Relaxed structures from a DFT study of these cases:
- interstitial S in TaSi2 (P6222)
- a neutral Si vacancy in TaSi2 (P6222)
- S trapped at a vacancy of Si in TaSi2 (P6222)
- a neutral Ta vacancy in TaSi2 (P6222)
- S trapped at a vacancy of Ta in TaSi2 (P6222)
- S migration by the interstitial mechanism in TaSi2 (P6222); at rest S takes a site of Si and pushes that atom out

They can include metastable forms, forms that only their symmetry keeps from distorting, and reference structures, such as a clean host or a free molecule. Many lattices were held, and may come from another functional. Learned potentials proposed many of the starting structures, and made any amorphous part.

A supercell (1 S, 108 Si and 54 Ta atoms), relaxed in r2SCAN:
163
Lattice="0 0 13.1182 14.3445 0 0 -7.1723 12.4227 0" pbc="T T T"
Si 1.133 0.638 1.112
Si 5.919 0.645 1.1
Si 10.694 0.653 1.092
Ta -1.192 2.072 1.091
Ta 3.589 2.06 1.099
Ta 8.366 2.068 1.092
Si 1.258 3.486 1.112
Si 6.041 3.483 1.105
Si 10.813 3.489 1.087
Si -1.268 4.799 1.088
Si 3.536 4.794 1.109
Si 8.305 4.791 1.091
Ta 1.194 6.216 1.078
Ta 5.972 6.212 1.087
Ta 10.753 6.212 1.088
Si -1.142 7.625 1.089
Si 3.649 7.641 1.097
Si 8.427 7.628 1.093
Si -3.649 8.932 1.097
Si 1.134 8.941 1.097
Si 5.918 8.941 1.093
Ta -1.198 10.346 1.095
Ta 8.366 10.348 1.1
Ta 3.587 10.354 1.092
Si -3.529 11.751 1.112
Si 1.258 11.766 1.095
Si 6.035 11.768 1.095
Si 2.413 5.479 3.217
Ta 2.394 0.007 3.293
Ta 11.955 0.005 3.279
Si -0.006 1.32 3.289
Si 4.788 1.302 3.283
Si 9.558 1.307 3.275
Si 2.375 2.814 3.258
Si 7.175 2.828 3.279
Si 11.925 2.814 3.256
Ta -0.017 4.138 3.27
Ta 4.782 4.143 3.287
Ta 9.555 4.141 3.273
Si -2.404 5.453 3.268
Si 7.178 5.46 3.267
Si -0.004 6.974 3.26
Si 4.797 6.99 3.268
Si 9.558 6.977 3.275
Ta -2.391 8.277 3.279
Ta 2.393 8.289 3.275
Ta 7.175 8.293 3.277
Si -4.78 9.592 3.283
Si -0.003 9.593 3.276
Si 4.786 9.602 3.279
Si -2.385 11.109 3.284
Si 2.393 11.114 3.277
Si 7.172 11.116 3.282
Ta 0.002 12.419 3.283
Si 1.273 4.923 5.297
Si 3.51 3.425 5.413
Si -1.38 3.515 5.397
Si 6.084 4.793 5.436
Ta 3.574 6.232 5.415
Si 3.671 0.633 5.472
Si 8.429 0.651 5.463
Si 13.216 0.656 5.467
Ta 1.205 2.075 5.481
Ta 5.988 2.061 5.463
Ta 10.739 2.075 5.461
Si 8.311 3.48 5.461
Si 10.78 4.822 5.459
Ta -1.211 6.227 5.451
Ta 8.364 6.216 5.459
Si -3.66 7.639 5.461
Si 5.914 7.638 5.457
Si 1.116 7.654 5.455
Si -1.147 8.948 5.456
Si 3.645 8.945 5.462
Si 8.425 8.944 5.465
Ta 1.197 10.346 5.461
Ta -3.583 10.352 5.464
Ta 5.976 10.363 5.473
Si -6.034 11.769 5.467
Si -1.247 11.76 5.465
Si 3.527 11.772 5.461
S 0.69 3.622 7.319
Si 3.99 4.737 7.379
Si 5.952 0.638 7.647
Si 10.692 0.648 7.648
Ta -1.197 2.103 7.622
Ta 3.682 2.05 7.647
Si 10.784 3.482 7.645
Ta 1.121 6.172 7.596
Ta 6.011 6.226 7.649
Si -1.169 7.641 7.636
Si 3.643 7.621 7.635
Si 1.124 8.93 7.646
Si 5.918 8.943 7.65
Ta 3.598 10.355 7.639
Si 1.27 11.76 7.648
Si 1.18 0.633 7.663
Ta 8.386 2.066 7.653
Si 6.116 3.452 7.679
Si 8.325 4.803 7.65
Si -1.396 4.874 7.663
Ta 10.715 6.224 7.652
Si 8.424 7.638 7.652
Si -3.655 8.94 7.651
Ta -1.187 10.344 7.652
Ta 8.36 10.357 7.65
Si -3.51 11.757 7.652
Si 6.043 11.784 7.653
Si 2.323 4.011 8.644
Si 4.865 1.241 9.844
Si 0.009 1.311 9.85
Si 9.571 1.3 9.842
Si 11.954 2.828 9.839
Ta 9.56 4.135 9.84
Si 7.178 5.45 9.845
Si -0.042 7 9.822
Si 4.789 6.972 9.841
Si 9.551 6.979 9.848
Ta -2.399 8.288 9.841
Ta 2.387 8.296 9.829
Ta 7.171 8.298 9.842
Si -4.782 9.585 9.843
Si -0.002 9.598 9.843
Si 4.779 9.599 9.836
Si -2.372 11.078 9.845
Si 2.401 11.103 9.837
Si 7.171 11.102 9.843
Ta 0.023 12.397 9.842
Ta 4.786 12.415 9.838
Si 7.19 2.822 9.858
Ta 4.794 4.14 9.875
Ta -0.021 4.158 9.867
Si -2.431 5.472 9.854
Ta -4.763 12.344 9.864
Si 2.213 5.755 10.046
Si 2.672 2.42 10.108
Si 8.435 0.651 12.029
Si 13.204 0.651 12.026
Ta 5.986 2.065 12.039
Ta 10.759 2.072 12.026
Si -1.27 3.488 12.024
Si 8.315 3.481 12.03
Si 6.06 4.787 12.033
Si 10.81 4.794 12.028
Ta -1.199 6.206 12.017
Ta 8.368 6.208 12.031
Si -3.652 7.626 12.029
Si 5.926 7.633 12.024
Si 1.114 7.652 12.038
Si -1.139 8.933 12.028
Si 3.652 8.932 12.027
Si 8.428 8.935 12.03
Ta -3.578 10.344 12.035
Ta 1.194 10.352 12.029
Ta 5.973 10.353 12.023
Si -6.049 11.764 12.042
Si -1.238 11.757 12.033
Si 3.527 11.768 12.024
Si 3.68 0.61 12.065
Ta 1.169 2.057 12.079
Si 3.557 3.509 12.082
Si 1.225 4.758 12.057
Ta 3.627 6.205 12.064

A supercell (1 S, 108 Si and 54 Ta atoms), relaxed in r2SCAN:
163
Lattice="0 0 13.1182 14.3445 0 0 -7.1723 12.4227 0" pbc="T T T"
Si 0.242 3.815 0.345
Si 5.935 0.639 1.084
Si 10.667 0.638 1.081
Si 1.106 0.672 1.071
Ta 13.024 2.018 1.051
Ta 3.604 2.075 1.097
Ta 8.349 2.059 1.089
Si 6.061 3.485 1.107
Si 10.729 3.457 1.082
Si 8.303 4.796 1.098
Si 3.742 4.88 1.105
Ta 1.232 6.178 1.1
Ta 6.024 6.239 1.099
Ta 10.706 6.215 1.092
Si -1.126 7.614 1.088
Si 8.414 7.641 1.093
Si 3.682 7.651 1.1
Si -3.651 8.938 1.092
Si 1.139 8.918 1.094
Si 5.928 8.954 1.097
Ta -1.197 10.339 1.089
Ta 3.587 10.349 1.088
Ta -5.979 10.364 1.092
Si 1.248 11.748 1.091
Si -3.53 11.771 1.089
Si 6.027 11.753 1.086
Si -1.531 4.85 1.244
S 1.811 3.661 1.683
Si -0.014 1.336 3.253
Si 4.848 1.264 3.271
Si 9.555 1.302 3.279
Si 7.188 2.83 3.294
Si 11.935 2.834 3.279
Ta 4.814 4.148 3.32
Ta 9.555 4.149 3.288
Ta -0.013 4.163 3.273
Si 7.186 5.461 3.291
Si 2.473 5.577 3.348
Si 0.004 6.97 3.272
Si 4.812 6.994 3.299
Si 9.549 6.993 3.289
Ta -2.389 8.283 3.278
Ta 2.401 8.289 3.282
Ta 7.178 8.305 3.286
Si -4.779 9.601 3.279
Si 0.002 9.588 3.278
Si 4.784 9.605 3.279
Si -2.386 11.095 3.278
Si 2.391 11.103 3.277
Si 7.169 11.123 3.276
Ta -4.779 12.415 3.277
Ta 0.007 12.405 3.281
Ta 4.775 12.419 3.271
Si -2.457 5.495 3.352
Si 2.702 2.615 3.533
Si 13.21 0.655 5.446
Si 1.286 4.789 5.447
Si 3.663 0.645 5.484
Si 8.43 0.65 5.466
Ta 1.193 2.075 5.469
Ta 5.987 2.069 5.48
Ta 10.756 2.07 5.46
Si -1.252 3.485 5.451
Si 8.312 3.485 5.472
Si 6.069 4.801 5.489
Si 10.802 4.791 5.484
Ta -1.176 6.202 5.459
Ta 3.621 6.228 5.508
Ta 8.376 6.215 5.475
Si -3.647 7.638 5.47
Si 1.141 7.634 5.466
Si 5.934 7.641 5.478
Si -1.13 8.93 5.463
Si 3.655 8.942 5.467
Si 8.434 8.944 5.47
Ta 1.196 10.348 5.465
Ta -3.584 10.358 5.465
Ta 5.978 10.357 5.462
Si -6.041 11.778 5.461
Si -1.246 11.759 5.469
Si 3.527 11.765 5.459
Si 3.581 3.54 5.559
Si 10.682 0.647 7.637
Si 1.14 0.654 7.648
Ta 8.355 2.065 7.649
Ta 13.147 2.069 7.627
Si 1.266 3.49 7.639
Si 10.799 3.491 7.632
Si -1.267 4.793 7.633
Ta 1.194 6.211 7.635
Ta 10.751 6.214 7.649
Si -1.141 7.621 7.647
Ta -5.972 10.358 7.648
Ta 3.583 10.355 7.649
Si 1.249 11.761 7.649
Si 6.041 11.773 7.641
Si 5.914 0.647 7.655
Ta 3.596 2.066 7.662
Si 6.04 3.484 7.667
Si 3.551 4.806 7.669
Si 8.299 4.795 7.656
Ta 5.981 6.219 7.66
Si 3.658 7.649 7.661
Si 8.429 7.634 7.655
Si -3.645 8.938 7.653
Si 1.13 8.93 7.651
Si 5.919 8.946 7.654
Ta -1.199 10.343 7.652
Si -3.53 11.76 7.661
Ta 2.381 0.004 9.843
Si -0.021 1.299 9.806
Si 4.779 1.302 9.842
Si 9.538 1.287 9.826
Si 2.391 2.848 9.816
Si 7.163 2.821 9.842
Si 11.882 2.776 9.754
Ta -0.019 4.135 9.788
Ta 9.548 4.131 9.829
Si -2.402 5.442 9.829
Si 7.171 5.45 9.843
Si 2.45 5.496 9.755
Si -0.01 6.965 9.828
Si 4.792 6.98 9.844
Si 9.557 6.973 9.838
Ta -2.393 8.267 9.839
Ta 2.385 8.276 9.84
Ta 7.169 8.286 9.841
Si -4.783 9.589 9.838
Si -0.007 9.579 9.836
Si 4.777 9.594 9.833
Si -2.397 11.105 9.839
Si 2.377 11.098 9.835
Si 7.166 11.105 9.828
Ta -0.011 12.408 9.837
Ta 4.763 12.406 9.819
Ta 4.783 4.147 9.852
Si -1.452 3.432 11.835
Si 1.365 4.892 11.806
Ta 1.183 2.038 11.935
Si 3.644 0.647 12.03
Si 8.408 0.636 12.023
Si 13.202 0.615 11.993
Ta 5.966 2.069 12.034
Ta 10.713 2.062 12.006
Si 3.538 3.463 12.025
Si 8.289 3.481 12.02
Si 6.044 4.795 12.034
Si 10.772 4.807 12.013
Ta -1.188 6.154 12.034
Ta 3.584 6.209 12.045
Ta 8.362 6.214 12.026
Si -3.65 7.628 12.022
Si 1.124 7.62 12.034
Si 5.92 7.635 12.028
Si -1.141 8.911 12.025
Si 3.643 8.935 12.019
Si 8.427 8.939 12.025
Ta -3.59 10.35 12.025
Ta 1.185 10.335 12.023
Ta 5.97 10.34 12.018
Si -6.049 11.751 12.015
Si -1.262 11.753 12.019
Si 3.511 11.755 12.011

A supercell (1 S, 107 Si and 54 Ta atoms), relaxed in r2SCAN:
162
Lattice="0 0 13.1182 14.3445 0 0 -7.1723 12.4227 0" pbc="T T T"
S 1.08 0.624 1.094
Si 5.93 0.66 1.091
Si 10.688 0.655 1.095
Ta -1.161 2.048 1.094
Ta 3.593 2.073 1.093
Ta 8.373 2.071 1.094
Si 1.276 3.544 1.101
Si 6.048 3.491 1.093
Si 10.825 3.483 1.092
Si -1.255 4.788 1.097
Si 3.538 4.804 1.095
Si 8.311 4.798 1.093
Ta -3.584 6.212 1.092
Ta 1.204 6.214 1.094
Ta 5.982 6.214 1.092
Si -1.131 7.628 1.093
Si 3.647 7.624 1.093
Si 8.429 7.631 1.094
Si -3.653 8.941 1.089
Si 1.139 8.938 1.093
Si 5.912 8.927 1.091
Ta 3.576 10.345 1.093
Ta -5.979 10.391 1.091
Ta -1.188 10.357 1.091
Si 5.946 11.714 1.093
Si -3.464 11.754 1.085
Si 1.255 11.768 1.093
Ta 2.364 0.021 3.211
Ta 11.956 0.011 3.28
Si 4.788 1.312 3.274
Si 9.559 1.31 3.284
Si 2.398 2.844 3.283
Si 7.174 2.831 3.28
Si 11.945 2.837 3.273
Ta 0 4.134 3.286
Ta 4.785 4.137 3.276
Ta 9.566 4.14 3.278
Si -2.39 5.454 3.281
Si 2.394 5.457 3.281
Si 7.173 5.452 3.278
Si -0.001 6.97 3.279
Si 4.782 6.969 3.279
Si 9.563 6.973 3.278
Ta -2.394 8.28 3.276
Ta 2.391 8.281 3.281
Ta 7.172 8.284 3.274
Si -4.783 9.591 3.266
Si -0.001 9.589 3.28
Si 4.778 9.585 3.28
Si -2.393 11.112 3.284
Si 2.391 11.115 3.28
Si 7.16 11.102 3.284
Ta -0.002 12.421 3.281
Si -0.071 1.347 3.384
Si 3.633 0.657 5.446
Si 8.426 0.655 5.467
Si 13.187 0.654 5.494
Ta 1.2 2.076 5.476
Ta 5.974 2.069 5.464
Ta 10.755 2.071 5.47
Si -1.26 3.489 5.475
Si 3.532 3.489 5.469
Si 8.307 3.486 5.466
Si 1.255 4.795 5.47
Si 6.039 4.796 5.464
Si 10.817 4.796 5.467
Ta -1.196 6.21 5.466
Ta 3.586 6.213 5.467
Ta 8.367 6.211 5.464
Si -3.647 7.627 5.463
Si 1.135 7.625 5.466
Si 5.917 7.627 5.463
Si -1.137 8.935 5.463
Si 3.646 8.938 5.466
Si 8.431 8.936 5.458
Ta -3.593 10.354 5.458
Ta 1.194 10.352 5.465
Ta 5.979 10.357 5.462
Si -6.02 11.771 5.455
Si -1.257 11.768 5.465
Si 3.521 11.769 5.467
Si 8.432 7.628 7.649
Si -3.644 8.936 7.647
Si 5.916 8.934 7.649
Ta -5.973 10.352 7.642
Ta -1.195 10.352 7.648
Si -3.52 11.768 7.643
Si 1.132 0.653 7.652
Si 5.914 0.655 7.65
Si 10.695 0.656 7.655
Ta -1.193 2.073 7.661
Ta 3.583 2.068 7.652
Ta 8.369 2.07 7.652
Si 1.259 3.489 7.66
Si 6.041 3.486 7.652
Si 10.823 3.487 7.655
Si -1.254 4.798 7.657
Si 3.525 4.794 7.654
Si 8.308 4.796 7.652
Ta -3.582 6.213 7.652
Ta 1.196 6.211 7.655
Ta 5.978 6.211 7.651
Si -1.133 7.627 7.652
Si 3.648 7.627 7.653
Si 1.135 8.937 7.652
Ta 3.589 10.353 7.652
Si 1.257 11.768 7.652
Si 6.037 11.766 7.652
Ta 2.399 0.001 9.827
Si 0.012 1.321 9.849
Si 4.788 1.312 9.835
Si 9.564 1.309 9.841
Si 7.174 2.831 9.84
Si 11.956 2.833 9.846
Ta -0.001 4.134 9.846
Ta 4.78 4.137 9.84
Ta 9.563 4.14 9.841
Si -2.39 5.449 9.841
Si 2.391 5.448 9.839
Si 7.173 5.448 9.838
Si -0.001 6.971 9.841
Si 4.781 6.97 9.836
Si 9.563 6.969 9.837
Ta -2.391 8.281 9.838
Ta 2.391 8.28 9.839
Ta 7.172 8.277 9.835
Si -4.78 9.585 9.829
Si 0 9.591 9.838
Si 4.781 9.586 9.837
Si -2.391 11.112 9.834
Si 2.392 11.112 9.838
Si 7.161 11.094 9.81
Ta 0.002 12.421 9.838
Ta 4.788 12.421 9.843
Si 2.386 2.817 9.857
Si -6.039 11.687 11.92
Si 13.195 0.649 12.019
Si 3.662 0.653 12.021
Si 8.427 0.655 12.025
Ta 5.976 2.075 12.029
Ta 10.762 2.068 12.03
Si -1.256 3.483 12.038
Si 3.532 3.489 12.03
Si 8.309 3.485 12.026
Si 1.254 4.795 12.02
Si 6.039 4.797 12.024
Si 10.82 4.794 12.026
Ta -1.197 6.208 12.028
Ta 3.584 6.21 12.023
Ta 8.369 6.213 12.026
Si -3.643 7.624 12.023
Si 1.134 7.625 12.024
Si 5.916 7.621 12.02
Si -1.136 8.936 12.025
Si 3.649 8.935 12.024
Si 8.43 8.925 12.032
Ta 5.989 10.347 12.025
Ta -3.591 10.355 12.018
Ta 1.196 10.352 12.024
Si -1.249 11.766 12.024
Si 3.52 11.767 12.024
Ta 1.201 2.035 12.094

A supercell (1 S, 108 Si and 53 Ta atoms), relaxed in r2SCAN:
162
Lattice="0 0 13.1182 14.3445 0 0 -7.1723 12.4227 0" pbc="T T T"
Si 1.273 0.728 1.029
Ta 3.588 2.091 1.048
Si 5.918 0.669 1.085
Si 10.688 0.662 1.088
Ta -1.166 2.068 1.097
Ta 8.363 2.073 1.086
Si 1.265 3.498 1.083
Si 6.032 3.489 1.089
Si 10.826 3.486 1.088
Si -1.251 4.799 1.085
Si 3.525 4.805 1.091
Si 8.305 4.795 1.092
Ta 1.196 6.222 1.092
Ta 5.982 6.223 1.092
Ta 10.754 6.21 1.092
Si -1.135 7.629 1.089
Si 3.643 7.63 1.095
Si 8.438 7.647 1.101
Si 1.12 8.944 1.099
Si 5.9 8.935 1.09
Si -3.625 8.961 1.099
Ta -5.94 10.413 1.15
Ta -1.206 10.361 1.099
Ta 3.585 10.359 1.099
Si -3.568 11.806 1.087
Si 1.25 11.773 1.089
Si 6.031 11.802 1.062
S -5.647 12.113 3.11
Si 6.878 10.913 3.208
Ta 7.144 -0.001 3.278
Ta 11.924 0.005 3.28
Si 4.697 1.255 3.262
Si 9.546 1.309 3.275
Si -0.077 1.392 3.325
Si 2.401 2.827 3.277
Si 7.146 2.815 3.269
Si 11.943 2.837 3.272
Ta 4.78 4.144 3.282
Ta 9.559 4.132 3.279
Ta 0.003 4.165 3.272
Si -2.39 5.446 3.278
Si 2.393 5.433 3.278
Si 7.164 5.441 3.281
Si 9.564 6.948 3.287
Si -0.005 6.965 3.281
Si 4.775 6.956 3.281
Ta -2.383 8.249 3.281
Ta 2.38 8.274 3.281
Ta 7.169 8.261 3.29
Si -4.737 9.474 3.317
Si 4.715 9.544 3.307
Si -0.026 9.599 3.289
Si 2.372 11.114 3.285
Si -2.459 11.154 3.296
Si 3.511 0.631 5.404
Ta 5.948 2.063 5.449
Si 8.414 0.65 5.469
Si 13.231 0.617 5.464
Ta 1.193 2.091 5.506
Ta 10.753 2.064 5.46
Si -1.254 3.475 5.462
Si 3.52 3.478 5.461
Si 8.291 3.474 5.46
Si 1.257 4.799 5.46
Si 6.027 4.793 5.468
Si 10.812 4.788 5.466
Ta -1.197 6.202 5.464
Ta 3.584 6.216 5.467
Ta 8.36 6.198 5.47
Si -3.65 7.61 5.47
Si 1.132 7.625 5.469
Si 5.914 7.619 5.474
Si -1.144 8.935 5.467
Si 3.633 8.929 5.485
Si 8.417 8.939 5.484
Ta -3.576 10.322 5.509
Ta 5.979 10.338 5.488
Ta 1.187 10.35 5.471
Si -5.883 11.784 5.497
Si -1.263 11.756 5.468
Si 3.516 11.761 5.471
Si 5.907 0.653 7.642
Si 10.695 0.651 7.649
Ta 3.595 2.069 7.648
Ta 8.362 2.065 7.648
Ta 13.145 2.06 7.643
Si 6.033 3.474 7.644
Si 10.817 3.477 7.648
Si 3.525 4.795 7.646
Si 1.138 0.65 7.669
Si 1.26 3.489 7.651
Si -1.257 4.789 7.651
Si 8.304 4.787 7.652
Ta 1.192 6.212 7.652
Ta 5.976 6.204 7.656
Ta 10.756 6.199 7.655
Si -1.138 7.621 7.654
Si 3.649 7.622 7.661
Si 8.428 7.614 7.655
Si -3.652 8.925 7.665
Si 1.129 8.934 7.655
Si 5.91 8.93 7.666
Ta -1.196 10.347 7.656
Ta 8.365 10.343 7.678
Ta 3.587 10.351 7.66
Si -3.517 11.78 7.652
Si 1.257 11.765 7.653
Si 6.049 11.755 7.66
Ta 2.394 0 9.842
Ta 7.175 0.002 9.834
Ta 11.953 0 9.837
Si 0.002 1.306 9.821
Si 4.784 1.31 9.834
Si 9.564 1.312 9.836
Si 2.402 2.84 9.821
Si 7.175 2.835 9.831
Si 11.953 2.831 9.832
Ta 0.005 4.142 9.835
Ta 4.789 4.147 9.834
Ta 9.567 4.141 9.839
Si -2.388 5.449 9.838
Si 2.394 5.454 9.836
Si 7.177 5.452 9.842
Si -0.001 6.976 9.838
Si 4.783 6.977 9.841
Si 9.562 6.974 9.844
Ta -2.388 8.283 9.843
Ta 2.393 8.285 9.842
Ta 7.179 8.284 9.844
Si -4.775 9.593 9.845
Si 0.001 9.593 9.843
Si 4.785 9.594 9.847
Si -2.391 11.118 9.834
Si 2.388 11.115 9.84
Si 7.175 11.117 9.847
Si 3.664 0.662 12.005
Si 8.431 0.658 12.02
Si 13.218 0.677 12.011
Ta 1.188 2.101 11.974
Ta 5.983 2.078 12.013
Ta 10.762 2.071 12.021
Si -1.252 3.487 12.021
Si 3.524 3.5 12.007
Si 8.309 3.49 12.022
Si 1.253 4.815 12.02
Si 6.036 4.801 12.025
Si 10.82 4.799 12.022
Ta -1.198 6.218 12.021
Ta 3.586 6.223 12.024
Ta 8.364 6.223 12.034
Si -3.646 7.632 12.03
Si 1.135 7.632 12.025
Si 5.921 7.633 12.025
Si -1.139 8.948 12.028
Si 3.642 8.945 12.029
Si 8.431 8.962 12.026
Ta -3.572 10.355 12.014
Ta 1.195 10.355 12.029
Ta 5.975 10.36 12.029
Si -6.036 11.78 12.02
Si -1.255 11.771 12.023
Si 3.529 11.768 12.025

A supercell (1 S, 108 Si and 53 Ta atoms), relaxed in r2SCAN:
162
Lattice="0 0 13.1182 14.3445 0 0 -7.1723 12.4227 0" pbc="T T T"
Si 0.877 0.625 0.898
Si -3.273 11.793 0.904
Si 5.984 0.694 1.104
Si 10.689 0.651 1.094
Ta 3.612 2.062 1.094
Ta 8.384 2.079 1.092
Ta 13.137 2.066 1.109
Si 1.262 3.462 1.101
Si 6.044 3.484 1.095
Si 10.818 3.491 1.093
Si -1.252 4.799 1.09
Si 3.532 4.798 1.093
Si 8.311 4.8 1.091
Ta -3.588 6.214 1.091
Ta 1.199 6.207 1.091
Ta 5.978 6.211 1.095
Si -1.137 7.622 1.09
Si 3.644 7.622 1.091
Si 8.423 7.624 1.093
Si 1.137 8.931 1.093
Si 5.912 8.938 1.094
Si -3.651 8.958 1.101
Ta 3.571 10.343 1.092
Ta -1.183 10.356 1.108
Ta 8.345 10.361 1.094
Si 5.97 11.727 1.104
Si 1.266 11.77 1.094
S 2.388 0.008 2.291
Ta 7.191 0.004 3.289
Si -0.044 1.29 3.345
Si 4.817 1.299 3.301
Si 9.565 1.309 3.286
Si 7.171 2.831 3.281
Si 11.959 2.832 3.293
Si 2.404 2.904 3.304
Ta 9.564 4.142 3.279
Ta -0.002 4.166 3.276
Ta 4.792 4.156 3.284
Si 2.394 5.449 3.28
Si -2.387 5.453 3.276
Si 7.173 5.454 3.28
Si -0.002 6.969 3.276
Si 4.782 6.969 3.28
Si 9.561 6.974 3.28
Ta -2.387 8.256 3.276
Ta 2.391 8.28 3.279
Ta 7.164 8.266 3.283
Si -4.793 9.521 3.303
Si -0.005 9.59 3.293
Si 4.784 9.591 3.281
Si -2.346 11.133 3.344
Si 2.39 11.113 3.286
Si 7.139 11.123 3.301
Ta 4.765 12.418 3.289
Si 3.514 0.639 5.352
Si -5.903 11.784 5.352
Si 8.431 0.656 5.477
Si 13.191 0.651 5.484
Ta 1.195 2.085 5.473
Ta 5.98 2.077 5.472
Ta 10.755 2.073 5.473
Si -1.248 3.482 5.464
Si 3.541 3.485 5.47
Si 8.305 3.485 5.467
Si 1.26 4.802 5.461
Si 6.037 4.8 5.471
Si 10.815 4.797 5.467
Ta -1.195 6.211 5.46
Ta 3.59 6.215 5.466
Ta 8.365 6.208 5.466
Si -3.649 7.62 5.461
Si 1.14 7.625 5.467
Si 5.919 7.622 5.471
Si -1.141 8.94 5.464
Si 3.65 8.937 5.467
Si 8.415 8.937 5.47
Ta -3.584 10.338 5.472
Ta 1.201 10.349 5.473
Ta 5.976 10.345 5.472
Si -1.236 11.771 5.484
Si 3.524 11.766 5.477
Si 1.134 0.635 7.617
Si 5.905 0.656 7.647
Ta 3.596 2.065 7.633
Si 1.259 3.483 7.645
Si 3.526 4.796 7.649
Si 8.43 7.626 7.649
Si -3.648 8.939 7.645
Ta 8.359 10.357 7.633
Si -3.523 11.787 7.617
Si 6.05 11.766 7.647
Si 10.694 0.656 7.655
Ta -1.198 2.073 7.653
Ta 8.365 2.071 7.655
Si 6.04 3.485 7.655
Si 10.822 3.489 7.653
Si -1.254 4.799 7.65
Si 8.309 4.797 7.653
Ta -3.583 6.212 7.653
Ta 1.194 6.21 7.653
Ta 5.978 6.211 7.658
Si -1.135 7.623 7.65
Si 3.647 7.625 7.653
Si 1.133 8.933 7.653
Si 5.915 8.937 7.654
Ta -1.191 10.349 7.654
Ta 3.59 10.351 7.655
Si 1.261 11.767 7.655
Ta 2.392 0 9.819
Ta 7.177 0.004 9.832
Si 0.01 1.3 9.816
Si 4.79 1.316 9.822
Si 9.568 1.312 9.84
Si 2.397 2.833 9.811
Si 7.175 2.837 9.838
Si 11.955 2.834 9.839
Ta 0.003 4.139 9.833
Ta 4.783 4.142 9.839
Ta 9.565 4.144 9.841
Si -2.386 5.449 9.837
Si 2.391 5.448 9.837
Si 7.176 5.451 9.84
Si -0.003 6.973 9.837
Si 4.779 6.971 9.84
Si 9.564 6.974 9.837
Ta -2.392 8.284 9.833
Ta 2.39 8.278 9.841
Ta 7.172 8.28 9.839
Si -4.786 9.589 9.811
Si 0 9.588 9.839
Si 4.78 9.585 9.838
Si -2.399 11.122 9.816
Si 2.387 11.11 9.84
Si 7.165 11.105 9.821
Ta 4.779 12.418 9.832
Si 3.626 0.698 11.977
Si 8.432 0.66 12.024
Si 13.191 0.66 12.006
Ta 1.196 2.079 11.99
Ta 5.984 2.073 12.018
Ta 10.768 2.068 12.027
Si -1.249 3.483 12.025
Si 3.525 3.486 12.025
Si 8.31 3.489 12.025
Si 1.254 4.796 12.024
Si 6.039 4.796 12.027
Si 10.822 4.796 12.024
Ta -1.195 6.211 12.022
Ta 3.584 6.208 12.024
Ta 8.371 6.214 12.024
Si -3.643 7.626 12.024
Si 1.134 7.626 12.024
Si 5.917 7.625 12.027
Si -1.14 8.939 12.025
Si 3.645 8.933 12.025
Si 8.43 8.935 12.025
Ta -3.586 10.343 11.991
Ta 5.971 10.349 12.017
Ta 1.187 10.353 12.027
Si -6.015 11.722 11.974
Si -1.236 11.762 12.007
Si 3.523 11.762 12.024
